PET-OMat-S+D3(BJ) (machine-learned potential) gives a two-dimensional structure of ordered SnSe0.5S1.5 [P-3m1, #164] (N = 3 layers) a cleavage energy of 0.3 J/m2. DFT (PBEsol) gives aluminum at the germanium position (Al_Ge) (next to 4 Ge) in ordered Ge0.75Si0.25 [R3m, #160] (1 out of 21) (remark: doubtful: it includes the strain energy of another functional's geometry) a substitution energy of 0.5 eV.